First-principles data

LaMg4Pd in Pmma / r2SCAN meta-GGA / ε2^inter(3 eV) 6.5 / ε2^inter(5 eV) 4.2
CsAlH5As3O12 in Cc / r2SCAN meta-GGA / effective electron mass along a* 0.46 m_0 / electron effective mass along c 0.51 m_0 / effective electron mass in the b direction 0.52 m_0
RaNi3V2O8(OH)2 in R-3m / r²SCAN+U (remark: Some of its fitted couplings may be false, so none of these values can be relied on) / site-averaged Ni spin moment (incl. induced contributions) 2 Bohr magnetons
Fr2HgF4 in I4/mmm / r2SCAN meta-GGA / electron effective mass in the ab plane 0.53 m_0 / electron effective mass along c 0.54 m_0